YAg2BiSe4 (P2/m) was studied in r2SCAN meta-GGA, where its Bader volume averaged over Ag sites equals 20.0 Å³, its Bader volume averaged over Y sites equals 15.4 Å³, its Bader volume averaged over Bi sites equals 23.3 Å³ and its Bader volume averaged over Se sites equals 29.4 Å³.

Within r2SCAN meta-GGA, MgPdZn₆ (C2/m) is found to have a Pd 4d projected DOS at the Fermi level (states/eV per Pd atom) of 0.14 and a Zn 3d projected DOS at the Fermi level (states/eV per Zn atom) of 0.005.

Within r2SCAN meta-GGA, Ag2ZnAlF7 (Imma) is found to have an electron mass parallel to the a-axis of 0.53 m_e, an electron mass parallel to the b-axis of 0.55 m_e and an electron effective mass me* along the c direction of 0.55 m_e.

Within r2SCAN meta-GGA, Ti2Ni2IrPdAl2 (P-4m2) is found to have a compression modulus of 190 GPa.